DFT results

| compound | space group | system | method | remark | result |
|---|---|---|---|---|---|
| cubic tungsten | Im3̄m, cubic | substitutional P on the W site at the maximum of the generalized stacking fault energy (GSFE) curve for 1/2[11̄1] slip on the (110) plane | r²SCAN | - | QTAIM charge of P in the site adjacent to the fault plane -0.98 e; nearest-neighbour distance of P at the site closest to the fault plane 2.61 Å; Bader charge on P in the bulk-like region far from the fault -0.93 e; shortest bond length of P in the bulk-like region away from the fault 2.714 Å; V_rel (far from the fault) -4.0 Å3 |
| α-quartz SiO2 | P3221 | C on Si's site next to interstitial K, charge +1, C1 symmetry | RPBE at r²SCAN's lattice | may depend on the cell's size and k-points | interatomic distance d_C–O from the defect C, averaged over 2 adjacent O atoms 1.370 Å |
| amorphous In-Ga-Zn oxide (In:Ga:Zn = 1:1:4) | - | Ga atom (bonded to 4 O; 3.48 Å from the defect) at interstitial H (charge -1; as a hydroxyl; nearest metals In at 2.4 Å, Zn at 2.5 Å, In at 2.6 Å, Zn at 2.6 Å and Ga at 3.5 Å) | LAK on r²SCAN geometries | such values missed their lab check; a learned potential made the glass; it may ionize in a larger cell; metals trap two of the electrons, and in HSE06 such forms are almost never as stable as charge +1; the sign means little, as η is near 1 | ⁷¹Ga quadrupolar coupling constant C_Q 16.9 MHz |
| gas-phase dissociative electron attachment e⁻ + Cu(NEt2) → Cu + NEt2⁻ | - | - | B2GP-PLYP-D3(BJ)//ωB97X-D3(BJ) | not checked against measurements | thermodynamic threshold energy at 0 K 1.36 eV |